DFT results

According to PBEsol, with the gap widened to HSE06's, CsRbAu2 (Fm-3m) (carriers: holes) has an electronic permittivity with the gap widened to HSE06's of 5.3 and a static permittivity with the gap widened to HSE06's of 9.9.